Calculated properties

Calculations on the (121) face of Ba2ScGaO5 (Imma) (O-terminated, with 2 Ba beneath, from the bulk band edges) with HSE yield an ionization potential of 4.84 eV.
Calculations on the (010) face of BaZnF4 (Cmc21) (F-terminated, with F and Ba beneath, from the bulk band edges) with HSE yield an ionization potential of 8.98 eV.